formula & symmetry & case & functional & remark & theoretical gap between filled and empty levels [eV] \\
\hline
zinc blende indium antimonide & - & Hg$_{\mathrm{In}}$ center, 12.5% Hg & PBE & - & 0.000 \\
In$_3$Ga$_2$P$_3$Sb$_2$ & Cm, monoclinic & neutral Ga$_{\mathrm{In}}$ center (next to 4 Sb), 30-atom cell & HSE06@PBE & doubtful: the step to a band edge, which was taken from another method's bands, may not hold here & 0.000 \\